DFT results

compound; space group; system; functional; remark; result
N3Nb4; I4/mmm; Re at an interstitial site (Re_i); optB86b-vdW on r2SCAN geometries; not checked against measurements; solution energy (against bulk Re) 7.09 eV
interstitial In in amorphous Ru50Ti50; -; initially placed in the largest voids and relaxed, averaged over sites; PBEsol on r2SCAN geometries; "not checked against measurements; a learned potential made the glass"; solution energy (against bulk In) 0.09 eV
tantalum(III) nitride; P-6m2; Os on the Ta site (OsTa), Δμ_i ≤ 0 and vacancy E_f ≥ 0 as the only bounds on the rich limits, no limits from other compounds; PBEsol on r2SCAN geometries; not checked against measurements; "solution energy (Ta-rich, Os from bulk Os) 4.75 eV; solution energy (N-rich, Os from bulk Os) 2.08 eV"
AlOs; Pm-3m; Be on the Os site (BeOs); r2SCAN; not checked against measurements; solution energy (against bulk Be and bulk Os) 0.70 eV
interstitial Ir in amorphous Ta2O5; -; charge state +2, E_F at midgap, averaged over the lowest-energy site of each cell; DD-PBE0 on r2SCAN geometries; "not checked against measurements; a learned potential made the glass"; solution energy (against a free Ir atom) -4.68 eV
ruthenium monoaluminide; Pm-3m; Rh on the Al site (RhAl); optB86b-vdW on r2SCAN geometries; not checked against measurements; solution energy (against bulk Rh and bulk Al) 2.17 eV
titanium(IV) carbide; Fm-3m; vanadium at an interstitial site; RPBE on r2SCAN geometries; not checked against measurements; solution energy (against bulk V) 6.46 eV
niobium diboride; P6/mmm; Ni at an interstitial site (Ni_i); PBEsol on r2SCAN geometries; "not checked against measurements; it pushes an atom of B off its site"; solution energy (against bulk Ni) 4.69 eV
interstitial In in amorphous La2Si2O7; -; charge state 0, averaged over the lowest-energy site in each cell; r2SCAN; "not checked against measurements; a learned potential made the glass"; "solution energy (against bulk In) 2.09 eV; solution energy (against a free In atom) -0.31 eV"
RuTi; Pm-3m; Rh on the Ti site (RhTi); RPBE on r2SCAN geometries; not checked against measurements; solution energy (against bulk Rh and bulk Ti) 2.39 eV
AlMo3; Pm-3n; Co on the Al site (CoAl), Δμ_i ≤ 0 and vacancy E_f ≥ 0 as the only bounds on the rich limits, no limits from other compounds; RPBE on r2SCAN geometries; not checked against measurements; "solution energy (Mo-rich, Co from bulk Co) 0.50 eV; solution energy (Al-rich, Co from bulk Co) 1.42 eV"
W; Pm-3n; Cl trapped at a vacancy, the lowest of the inequivalent W sites, Cl next to 8 W, including the vacancy's formation, Cl taken from HCl with release of H2; RPBE on rescaled r2SCAN geometries; not checked against measurements; "solution energy (without zero-point energy) 5.62 eV; solution energy (with zero-point energy from r2SCAN) 5.61 eV"